- ordered SnS₀.₅Te₀.₅, sheet, +4% biaxial strain in its plane: PET-OMat-S (machine-learned potential) lowest zone-centre optic mode frequency (negative when imaginary) -115.7 cm-1
- Sc₂GaAlO₆ [No. 187], +0.8% uniaxial strain along [0001]: DFT (PBEsol) a 3.247 Å, c-axis length 11.70 Å, volumetric mass density 4.394 g/cm^3, mean nearest-neighbor separation 1.943 Å, smallest first-neighbour distance of gallium 1.874 Å, longest Ga bond length in the first coordination shell 1.979 Å
- NbCrCN [No. 156], +2% biaxial strain in the (11-20) plane: DFT (PBE) a 2.890 Å, c-axis length 5.634 Å, volumetric mass density 7.082 g/cm^3, mean nearest-neighbor separation 2.113 Å, smallest first-neighbour distance of chromium 2.062 Å, longest Cr bond length in the first coordination shell 2.123 Å
- Ti₂TaMoRu₄ [No. 123]: DFT (PBE) formation energy -0.35 eV/atom
- Al4PAs2Sb [Pmm2]: DFT (PBEsol) longest Al bond length in the first coordination shell 2.612 Å
- Cs2SeBr6 [Fm-3m], -1.2% uniaxial strain along [111]: MACE-MPA-0+D3(BJ) (machine-learned potential) E_strain 0.322 meV/atom, uniaxial stress (+ tensile, − compressive) -0.249 GPa
- LaCuPS [No. 129]: WC electronic DOS in a window of about ±0.2 eV centered on the Fermi energy 0.226 states/eV per atom
- WTiAl10 [P312]: DFT (PBEsol) cell volume per atom 15.5 Å3/atom
- SnSi₄C₃Ge₂ [No. 160]: DFT (PBE) electronic DOS in a window of about ±0.2 eV centered on the Fermi energy 0.125 states/eV per atom
- Sr₂SnPbO₆ [No. 225]: DFT (PBE) cell volume per atom 14.8 Å3/atom
- KRbInNaCl₆ [No. 216]: PBEsol+D3 (remark: doubtful: it includes the strain energy of another functional's geometry) formation energy -1.93 eV/atom
- TiMo₂NiGe₈ [No. 6]: DFT (PBE) electronic DOS in a window of about ±0.4 eV centered on the Fermi energy 0.367 states/eV per atom